{"compound": "AgNaBeF4", "space_group": "P63", "method": "DFT-r2SCAN", "remark": "doubtful", "harmonic average of the effective mass of holes over crystal directions [m_e]": 7.820}
{"compound": "Zn3SeTe2", "space_group": "P3m1", "method": "DFT-r2SCAN", "harmonic average of the effective mass of holes over crystal directions [m_e]": 0.298}
{"compound": "Al6P5As", "space_group": "P-4m2", "method": "DFT-PBEsol", "harmonic average of the effective mass of holes over crystal directions [m_e]": 0.334}
{"compound": "RbZn2BO3H2", "space_group": "R32", "method": "SCAN", "remark": "doubtful", "harmonic average of the effective mass of holes over crystal directions [m_e]": 3.518}
{"compound": "Zn2GaSc3O8", "space_group": "Cm", "system": "on the lattice of Zn2GaAl3O8", "method": "DFT (LDA)", "harmonic average of the effective mass of holes over crystal directions [m_e]": 1.315}
{"compound": "SnSi5C6", "space_group": "P3m1", "system": "-1.5% isotropic strain within the (0001) plane", "method": "DFT-PBE", "harmonic average of the effective mass of holes over crystal directions [m_e]": 0.610, "strain energy Es [meV/atom]": 8.448, "⟨σ∥⟩ (tension positive) [GPa]": -8.022}
{"compound": "ordered GaTe0.5Se0.5", "space_group": "P6_3mc", "method": "rSCAN", "harmonic average of the effective mass of holes over crystal directions [m_e]": 0.275}
{"compound": "BaSrTi2O6", "space_group": "Cm", "system": "+1.6% biaxial strain in the (010) plane, other dimensions held", "method": "DFT-PBEsol", "remark": "doubtful", "harmonic average of the effective mass of holes over crystal directions [m_e]": 1.276}
{"compound": "La4LuSc3O12", "space_group": "P-1", "system": "under +3% shear between [010] and [100]", "method": "DFT-PBE", "harmonic average of the effective mass of holes over crystal directions [m_e]": 1.112}
{"compound": "TiSi3O8", "space_group": "R3m", "system": "under +1.12% shear between [0001] and [1-100]", "method": "DFT (LDA)", "remark": "doubtful: the differences between the cells may be largely numerical noise or rounding", "harmonic average of the effective mass of holes over crystal directions [m_e]": 1.450}
{"compound": "alpha-MoTe2", "system": "at 1.5 gigapascals", "method": "DFT-PBEsol", "harmonic average of the effective mass of holes over crystal directions [m_e]": 1.460}
{"compound": "Ga2PAs", "space_group": "P3m1", "system": "+4.5% biaxial strain in the (0001) plane", "method": "DFT-PBEsol", "remark": "doubtful: the gap is so narrow that the bands may be inverted", "harmonic average of the effective mass of holes over crystal directions [m_e]": 0.188}
{"compound": "KInSe2", "space_group": "P-4m2", "method": "DFT-PBEsol", "remark": "doubtful", "harmonic average of the effective mass of holes over crystal directions [m_e]": 1.591}
{"compound": "SnZnO2", "space_group": "P4mm", "system": "at 6 gigapascals", "method": "DFT (LDA)", "remark": "doubtful: it relaxed to a cell whose proportions differ from the given one's by over 8%", "harmonic average of the effective mass of holes over crystal directions [m_e]": 0.331}
{"compound": "Pb2SSe", "system": "sheet", "method": "DFT-PBEsol", "remark": "doubtful", "harmonic average of the effective mass of holes over crystal directions [m_e]": 0.157}
{"compound": "Pb2ZrTiO6", "space_group": "Pmm2", "system": "+1% biaxial strain in the (001) plane, other dimensions held", "method": "SCAN", "remark": "doubtful", "harmonic average of the effective mass of holes over crystal directions [m_e]": 0.572}
{"compound": "Hf3N2O3", "space_group": "Cmcm", "system": "-1.5% uniaxial strain along [100]", "method": "vdW-DF-cx", "harmonic average of the effective mass of holes over crystal directions [m_e]": 0.871}
{"compound": "Rb2ZnSeSO6", "space_group": "R-3m", "method": "DFT-r2SCAN", "remark": "doubtful", "harmonic average of the effective mass of holes over crystal directions [m_e]": 9.224}
{"compound": "cubic perovskite PbHfO3", "method": "DFT (LDA)", "remark": "doubtful", "harmonic average of the effective mass of holes over crystal directions [m_e]": 1.624}
{"compound": "B4N3P", "space_group": "Cm", "system": "under +3.6% shear between [010] and [100]", "method": "DFT-r2SCAN", "harmonic average of the effective mass of holes over crystal directions [m_e]": 0.343, "strain energy Es [meV/atom]": 7.076, "τ [GPa]": 8.560}
{"compound": "Ge4SSe2Te", "space_group": "Pm", "system": "-2.25% uniaxial strain along [010]", "method": "DFT (LDA)", "harmonic average of the effective mass of holes over crystal directions [m_e]": 0.319}
{"compound": "BaSnS2", "space_group": "P2_1/c", "method": "DFT-r2SCAN", "harmonic average of the effective mass of holes over crystal directions [m_e]": 0.510}
{"compound": "SnSi4C5", "space_group": "R3m", "system": "-1.5% uniaxial strain along [11-20]", "method": "DFT (LDA)", "harmonic average of the effective mass of holes over crystal directions [m_e]": 0.609, "strain energy Es [meV/atom]": 3.393, "uniaxial tensile stress (negative in compression) [GPa]": -6.614}
{"compound": "ordered Hf0.4Zr0.6O2", "space_group": "I4/mmm", "method": "DFT-PBE", "remark": "doubtful", "harmonic average of the effective mass of holes over crystal directions [m_e]": 0.741}